Simulation summary

non-crystalline InGaZnO₄, Ga atom (bonded to 4 O at 1.82 to 1.87 Å) (the lower in coupling of 2 such), pristine, quenched model 7 by LAK on r²SCAN geometries (remark: such values missed their lab check; a learned potential made the glass) => ⁷¹Ga quadrupolar coupling constant C_Q 7.1 MHz
α-quartz silica (No. 154), defect pair of an interstitial potassium atom and carbon substituting for silicon, charge +1, C1 symmetry, local vibrational mode: the 4th highest of 4, in a phonon gap by DFT (r2SCAN) (remark: its lab check passed, but had no case like this; may depend on the cell's size and k-points) => wave number within the harmonic approximation 917 1/cm, harmonic frequency with ¹³C substituted for ¹²C at the defect C atom 911 1/cm
otherwise bromine-terminated Si(001) 2x1 surface, reaction BH3(g) → BH2* + H* (dissociative adsorption) at the two atoms of one dimer (bare Si and bare Si), 2.36 nm² slab cell by r²SCAN+rVV10 => B-Si bond length of the newly formed bond in the product 1.95 Å, H-Si bond length of the newly formed bond in the product 1.49 Å
clean Ru(0001), tricarbonyl(1,3-cyclohexadiene)ruthenium adsorbed on a full inhibitor layer of acetylacetone (enol) (bound by Hacac → C5H7O2* + ½ H2; 2.5 per nm²), lateral cell area: 1.57 nm² by optB88-vdW//r²SCAN+rVV10 (remark: not checked against measurements) => energy change on adsorption of the intact molecule (negative if bound) -0.91 eV
polar orthorhombic (Pca21) HfO2, (111) film at -3% biaxial strain, uniform polarization reversal with the polar and spacer layers swapping roles by DFT (r2SCAN) (remark: not checked against measurements) => polarization switching barrier 39.6 meV per formula unit, Ps = ΔP/2 along the c axis 57.7 μC/cm2
amorphous Al₂O₃ with 7.2 OH/nm², reaction imidazole → N2C3H3* + H* (by N-H scission), lateral cell area: 1.11 nm² by optB88-vdW//r²SCAN+rVV10 (remark: not checked against measurements; one patch of a glass that a learned potential made; the product is barely a minimum; the slab has a lower form) => reaction energy from the separated reactants to the adsorbed products 0.26 eV